Simulation summary

r2SCAN+rVV10 run on single GeS sheet adopting the SnS crystal structure, at -2% strain along the armchair axis with the other axis held, uniform polarization reversal at fixed lattice, at the transition state (remark: not checked against measurements) finished: shortest Ge-S distance (Ge with 5 neighbors) = 2.33 Å, longest Ge-S distance (Ge with 5 neighbors) = 3.31 Å